| Crystal | Symmetry | Theory | Remark | Mixing energy relative to NiAg2Cu2Al5 and NiRu2Cu2Al5 in the Cm structure [meV per atom] |
|---|---|---|---|---|
| NiAgRuCu2Al5 | Cm, No. 8 | PET-OMat-S (machine-learned potential) | doubtful: the cell and its end members may not have kept one structure | -15.82 |